Within DFT (r2SCAN), AsKMoO6 (Pnma) (remark: without LO-TO splitting) is found to have an ω_max(Γ) of 1010 cm⁻¹.